Calculated properties

BEEF-vdW on rescaled rev-vdW-DF2 geometries run on inward transport of atomic fluorine at the silicon-terminated (111) facet of TiSi2 in the C54 structure, axes a < b < c, 1.5 F atoms/nm², from its most stable site up to 2.15 Å deep to that 2.15 to 4.3 Å deep (remark: not checked against measurements; the clean surface is partly reconstructed; a lower route may have been missed; not the effective barrier, as the route passes a lower minimum that would trap the atom) finished: E_TS − E_IS without zero-point energy = 0.65 eV